Simulation summary

We ran PET-OMAD-S (machine-learned potential) on V5Ru in Cmmm and found that its atomic volume is 13 Å³ per atom.
When CaAg2SiS3Se in P1 is calculated with r²SCAN, the atomic volume is 22 Å³ per atom.
When NaYOsH6 in F-43m (at 8 gigapascals) is calculated with GGA-PBEsol, the atomic volume is 9 Å³ per atom.
When MgScPt in P21/m is calculated with r²SCAN, the atomic volume is 19 Å³ per atom.
When Zn4OTe3 in P-43m (under biaxial strain of +1.5% in the (001) plane) is calculated with AM05, the atomic volume is 23 Å³ per atom.
We ran r²SCAN+rVV10 on LaCu2InO4 in P-3m1 (-1.5% biaxial strain in the (0001) plane) and found that its atomic volume is 16 Å³ per atom.
We ran rigid-ion Morse (force field) on Ba2SiGeO6 in Fm-3m and found that its atomic volume is 12 Å³ per atom.
When KTlSe3 in Cmc2_1 is calculated with PET-OMAD-S (machine-learned potential), the atomic volume is 28 Å³ per atom.